Within r2SCAN+rVV10, Hf(NEtMe)4 adsorbed on Mo(110), with half a layer of O in threefold hollows (2×1) (associative (non-dissociative) adsorption at 0.55 nm⁻²) (remark: at best metastable, as a reacted form is lower in r2SCAN+rVV10) is found to have a shortest bond from adsorbate N to surface Mo of 2.42 Å, a shortest bond from adsorbate Hf to surface O of 2.22 Å, a largest change in Hf-N bond length on adsorption of 0.293 Å, a largest change in C-N bond length on adsorption of 0.045 Å and a largest change in C-H bond length on adsorption of 0.015 Å.
A full inhibitor layer of trichloro(propyl)silane (bound by Si(nPr)Cl3 + H* → SiC3H7Cl2* + HCl) on amorphous HfO2 film surface with an areal OH density of 6.7/nm² (supercell area 1.19 nm², surface density 2.5 molecules per nm²) was studied in optB88-vdW//r2SCAN+rVV10 (remark: r2SCAN+rVV10 missed its lab check on layers' densities and losses; one patch of a glass that a learned potential made), where its mean reaction energy per molecule equals -0.90 eV and its reaction energy of putting back the most weakly held molecule equals -0.74 eV.
Within r2SCAN with HSE06 band edges, a W-for-Pb substitution in tetragonal lead titanate [P4mm] (Δμ_i = 0 for all elements, relative to the elemental phases) (remark: not checked against measurements) is found to have a formation energy with Fermi level in mid gap of 0.52 eV and a most stable charge with Fermi level in mid gap of 3 e.
The F–O complex (F_i–O_i) in silicon-I (Cs-symmetric defect, net charge -1) was studied in HSE06 at r2SCAN's lattice, where its mean distance from O to 2 Si neighbours (for the defect's O, 64-site cell, one k-point) equals 1.643 Å and its bond length F-Si (at the defect, 64-site cell, one k-point) equals 1.843 Å.
the aqueous reaction of HF with Hf(OH)3-NHHf(OH)3 (a model cluster for the oxidised surface of hafnium nitride) that breaks the Hf–N bond (3 added explicit waters, c(etchant) = 1 mol/L, via initial addition of the new group to the metal) was studied in LC-ωPBE-D3(BJ)/SMD//B3LYP-D4 (remark: this method missed its lab check; rough, as its top isn't a saddle; the metal has fewer neighbors than in many solids, so may react far more easily than its film; the metal may hold too few waters; ωB97M-V's barriers on metals are below measured ones; forms with a further bridge, which can be much lower, were left out), where its Gibbs energy barrier at 25 °C (largest rise from the reactants or any minimum reached first) equals 47.0 kJ/mol and its log10 of the Eyring rate per bond in s⁻¹ (25 °C, 1 mol/L of etchant) equals 4.6.
Within scalar-relativistic r2SCAN, an isolated pair of neutral Kr atoms (lowest electronic state found) is found to have an energy of the next electron configuration found above the lowest (1.1 Å apart) of 0.64 eV, an energy of the next electron configuration found above the lowest (1.2 Å apart) of 0.32 eV, an energy of the next electron configuration found above the lowest (1.3 Å apart) of 0.26 eV, an energy of the next electron configuration found above the lowest (1.4 Å apart) of 0.04 eV and an energy of the next electron configuration found above the lowest (1.6 Å apart) of 0.21 eV.
an isolated pair of neutral Zn and Tc atoms (lowest electronic state found, spin-unrestricted) was studied in scalar-relativistic Hartree-Fock (remark: unlike r2SCAN's), where its net number of unpaired spins (0.6 Å apart) equals 3, its net number of unpaired spins (0.7 Å apart) equals 3, its net number of unpaired spins (0.8 Å apart) equals 3, its net number of unpaired spins (0.9 Å apart) equals 3, its net number of unpaired spins (1.4 Å apart) equals 3 and its net number of unpaired spins (1.8 Å apart) equals 5.
Within r2SCAN ΔSCF on r2SCAN+rVV10 geometries, an F atom (bonded to Si of the surface) of reacted BF3 (split into BF2 (on O) and F (on Si)) on am-SiO2 with a surface OH concentration of 4.1 per nm² (adsorbed at an areal density of 0.69/nm²) (remark: its lab check passed, but had no case like this; one small patch, and a learned potential made the glass; the surface is metastable, as it has a lower form; other products may be lower) is found to have a core-level F 1s binding energy (from the vacuum level of the adsorbate-free surface, calibrated to one measured line) of 693.30 eV.
HCl on the bare surface of amorphous Al2O3 (associative (non-dissociative) adsorption at 0.90 nm⁻²) was studied in r2SCAN+rVV10 (remark: not checked against measurements; one small patch, and a learned potential made the glass; at best metastable, as a reacted form is lower in r2SCAN+rVV10), where its adsorption energy (negative if bound) equals -0.60 eV.
BMe3 adsorbed on a free monolayer of MoS2 (associative (non-dissociative) adsorption at 0.72 nm⁻²) was studied in rev-vdW-DF2//r2SCAN+rVV10 (remark: not checked against measurements), where its adsorption energy (negative if bound) equals -0.36 eV.
A C atom (bonded to 3 H, and to 3 Ru of the surface) of intact adsorbed CH3 on bare Ru(0001) (coverage 0.99 per nm²) was studied in r2SCAN on r2SCAN+rVV10 geometries, where its Bader charge of C (ground state) equals -0.40 e, its Bader charge of C (with the core hole, counting its charge) equals -1.20 e and its adsorbate's gain of Bader electrons with the core hole (which overstates the charge transfer) equals 0.67.
the gas-phase reaction BMe3(thf) → BMe3 + THF (thf: tetrahydrofuran) was studied in ωB97M(2)//PBE0-D3(BJ) (remark: this method missed its lab check), where its bond dissociation enthalpy at 298 K equals 34.9 kJ/mol.